crystal & symmetry & method & spin Hall conductivity (r2SCAN) [ħ/e S/cm] & r2SCAN spin Hall conductivity with spin polarization parallel to the spin current [ħ/e S/cm] \\
\hline
TaNb2O3 & P4/mmm & r²SCAN, intrinsic part, bands filled at 300 K & -90 & 13 \\
Pt3Pb2Sb & Cmcm & r²SCAN, intrinsic part, bands filled at 300 K & 604 & 316 \\
PtBi₆Te₂ & P3̄m1 & r²SCAN, intrinsic part, bands filled at 300 K & 670 & 187 \\
In₄Bi₃ & I4̄3d & r²SCAN, intrinsic part, bands filled at 300 K & 1201 & 0 \\